{"formula": "monoclinic O2Zr", "case": "N-for-O substitution complexed with an Y-for-Zr substitution, most favourable atomic arrangement for each defect charge", "xc": "HSE06 hybrid DFT", "remark": "the supercell may bias an open shell's anisotropy; not checked against measurements", "change in formation energy at a hydrostatic volume change of -1.5% (charge +3, Fermi level at the valence band top) [meV]": 234, "change in formation energy at a hydrostatic volume change of +1.5% (charge +3, Fermi level at the valence band top) [meV]": -249, "change in formation energy at -2% biaxial strain in the (001) plane (charge +3, Fermi level at the valence band top) [meV]": -78, "change in formation energy at +2% biaxial strain in the (001) plane (charge +3, Fermi level at the valence band top) [meV]": -207, "change in formation energy at -1% strain under uniaxial stress along [100] (charge +3, Fermi level at the valence band top) [meV]": 34, "change in formation energy at +1% strain under uniaxial stress along [100] (charge +3, Fermi level at the valence band top) [meV]": -37}
{"formula": "tetragonal SnO2 (P42/mnm) with 2.08% of the O atoms replaced by I (1.1×10²¹ cm⁻³)", "case": "periodic array of neutral dopants, undoped r2SCAN lattice, site symmetry m, no SOC", "xc": "HSE06 on r²SCAN geometries", "remark": "not checked against measurements", "computed band gap of the undoped host [eV]": 2.828}
{"formula": "Zn diffusion along the coincidence interface between Rh (111) and the Al-terminated (0001) face of α-Al2O3", "case": "lattices matched 3:1 by surface cells, in-plane rotation 30°, Al2O3 lattice strained to fit by -2.2% and -2.2%", "xc": "r2SCAN meta-GGA", "remark": "this method missed its lab check; an idealized interface; the cell's two interfaces act on each other across the thin layer", "activation energy including any defect formation (along [-101]) [eV]": 2.09, "activation energy including any defect formation (along [1-21]) [eV]": 2.09, "activation energy in the easiest direction minus the bulk's [eV]": -1.39, "activation energy in the easiest direction minus the bulk's, plus the segregation energy [eV]": -1.68}
{"formula": "substitutional Rh at the Si site 1.6 Å below the Ni/Si-terminated NiSi(010) surface", "case": "axes chosen so that b < a < c", "xc": "RPBE on rescaled rev-vdW-DF2 geometries", "remark": "the same calculation in rev-vdW-DF2 missed its lab check on pure metals; a host atom moved far off its site", "substitution energy (Rh taken from solid Rh, Si returned to solid Si) [eV]": 0.42, "segregation energy (from the like site 5.0 Å deep, negative if this site is favored) [eV]": -1.33}
{"formula": "thermal ALD of Mo on Mo(111) from Mo(PhEt)2, then N2H4", "case": "doses: 10 Pa for 2 s then 100 Pa for 10 s, with 5 s purges, PhEt: ethylbenzene", "xc": "a mean-field microkinetic model on rev-vdW-DF2 (worse than guessing on published processes)", "remark": "this model missed its lab check; the precursor already loosens a ligand as it lands; the model has no sink for the precursor's carbon, so any that stays limits growth; saturation is unsure, as dense layers rebuild the surface; no growth of Mo, with solid MoN favoured; that may be false, as this functional puts deposition too far uphill; the precursor alone deposits more if its residues can form a compound", "net Mo growth per cycle (100 °C) [atoms/nm²]": 0.092}
{"formula": "β-N4Si3", "sg": "P63/m", "case": "Cd-for-Si substitution, charge 0, spin 1, about Cs symmetry, nucleus: Si with 4 N at 1.71 to 1.73 Å, 1.73 Å from the atom with the most spin, mean of 3 alike", "xc": "HSE06 hybrid DFT", "net spin on the atom (in its Voronoi cell) [electrons]": 0.000, "net s spin on the atom (in its PAW sphere) [electrons]": -0.003, "net p spin on the atom (in its PAW sphere) [electrons]": -0.008, "net d spin on the atom (in its PAW sphere) [electrons]": 0.006}
{"formula": "BAs (F-43m) at 6.25% Ge occupancy of the As site (2.3×10²¹ Ge atoms per cm³)", "case": "non-SOC calculation, ordered array of neutral impurities, host at its undoped r2SCAN lattice constants", "xc": "TASK on r²SCAN geometries", "remark": "not checked against measurements", "dopant scattering potential for holes (rms matrix element times cell volume, between states 0.93 Å⁻¹ apart and 0.52 eV from the band edge) [eV Å³]": 81}
{"formula": "cubic BAs", "sg": "F-43m", "case": "Cr on B's site, in its lowest form at each charge", "xc": "DD-r²SCAN", "remark": "not checked against measurements", "relaxation volume (charge 0) [Å³]": 16.0, "slope of the formation energy with tensile biaxial strain in the (001) plane (charge 0, minimum over orientations) [meV/%]": -278, "slope of the formation energy with tensile biaxial strain in the (001) plane (charge 0, maximum over orientations) [meV/%]": -196, "slope of the formation energy with tensile strain under uniaxial stress along [110] (charge 0, minimum over orientations) [meV/%]": -205, "slope of the formation energy with tensile strain under uniaxial stress along [110] (charge 0, maximum over orientations) [meV/%]": -69}